Calculated properties

formula	space group	case	functional	total energy per atom referenced to zero strain [meV per atom]	mean in-plane stress σ_∥ (positive = tensile) [GPa]
CoAu2Cu3	P2/m	-0.5% biaxial strain in the (001) plane	EAM (force field)	0.435	-1.062
KLaCrO3	C2	+0.8% biaxial strain in the (001) plane	CHGNet 0.3.0 (machine-learned potential)	0.857	1.189